Calculated properties

orthorhombic PbSiGe2 (Pmm2), +0.8% uniaxial strain parallel to [100] by PBEsol => unit-cell parameter a 4.183 Å, b-axis lattice constant 4.186 Å, cell length c 5.966 Å, ρ_calc 6.050 g/cc, mean nearest-neighbor separation 2.521 Å, shortest Si–neighbor distance in the first coordination shell 2.471 Å
tetragonal Mn3AgN (P-4m2), under biaxial strain of -1% in the (001) plane by PBE => unit-cell parameter a 3.965 Å, cell length c 3.906 Å, ρ_calc 7.751 g/cc, mean nearest-neighbor separation 2.121 Å, shortest Mn–neighbor distance in the first coordination shell 1.953 Å, longest Mn–neighbour distance in the first coordination sphere 1.984 Å